Simulation summary

With SevenNet-0 (machine-learned potential), we obtain for ε-FeSi (space group P213) (-1.5% uniaxial strain along [111]) a lowest optical phonon at the zone centre (negative if imaginary) of 110.8 cm⁻¹.